We ran HSE06 on cubic Cs3Sb (space group Fm-3m) and found that its volume is 50 Å³ per atom.
We ran r2SCAN on K$_{4}$Li$_{5}$Au (space group I4/mmm) and found that its density is 1.64 g/cm³, its energy above competing phases is 57 meV/atom, its cohesive energy is 1.58 eV/atom and its states at Fermi level is 0.56 per eV per atom.
When NbSbO$_{4}$Cl$_{2}$ (space group Pm) is calculated with r²SCAN+rVV10, the mean electron effective mass is 0.79 electron masses.
When Y3In (space group Pm-3m) is calculated with r2SCAN, the net magnetic moment is 0.4 μB per atom.
When PdZrSe$_{2}$S$_{2}$ (space group P-3m1) is calculated with r²SCAN+rVV10, from the elastic constants, the longitudinal sound speed of a polycrystal is 3.64 km/s, the shear sound speed of a polycrystal is 2.12 km/s and the Debye temperature from the elastic constants is 221 K.
When K$_{2}$Pb$_{2}$O$_{3}$ (space group I2$_{1}$3) is calculated with HSE06 with spin-orbit coupling, the Rashba coefficient of the valence edge in HSE06 is 0.10 eV Å, the overall share of the conduction edge's spins on one axis in HSE06 is 33 %, the excess of the least direct gap over the band gap with spin-orbit coupling in HSE06 is 0.01 eV, the overall share of the valence edge's spins on one axis in HSE06 is 33 % and the valley splitting of the valence edge in HSE06 is 0.000 meV.
When LaPaN$_{2}$Se (space group P4mm) (temperature: 300) is calculated with r2SCAN, the share of the heat-carrying phonons' scattering that is by four-phonon collisions at 300 K by the Boltzmann equation in r2SCAN is 6 % and the free path beyond which half of the heat is carried at 300 K by the Boltzmann equation in r2SCAN is 51.9 nm.
When MgIn$_{2}$Se$_{2}$S$_{2}$ (space group R-3m) is calculated with r²SCAN+rVV10, the mean electron effective mass is 0.18 electron masses.
We ran r2SCAN on Y3PaC2H4 (space group P-3m1) and found that its formation energy is -0.7 eV per atom.
When BaPo(BO$_{3}$)$_{2}$ (space group R-3) is calculated with r2SCAN, the highest vibration at Γ, without the longitudinal shift is 1227 cm⁻¹, the strongest Raman line between 120 and 400 cm⁻¹ is 384 cm⁻¹, the scattering efficiency of the strongest Raman line between 120 and 400 cm⁻¹ is 248.5 10⁻⁹ per cm and steradian, the scattering efficiency of all the Raman lines between 120 and 400 cm⁻¹, longitudinal ones aside is 351.8 10⁻⁹ per cm and steradian and the share of the strongest Raman line between 120 and 400 cm⁻¹ in the spectrum's area is 48 %.
When ScAu$_{4}$ (space group I4/m) is calculated with r2SCAN, the net magnetic moment is 0.0 μB per atom.
When Li$_{2}$SnSb (space group Fm-3m) is calculated with r2SCAN, the spin polarisation of the current, negative for the minority spin is 0.0 %, the lowest plasma frequency of any direction is 9.31 eV, the highest plasma frequency of any direction is 9.31 eV, the resistivity times mean free path is 8.1 10⁻¹⁶ Ω m², the resistivity times mean free path, along the best axis is 8.1 10⁻¹⁶ Ω m² and the resistivity times mean free path, along the worst axis is 8.1 10⁻¹⁶ Ω m².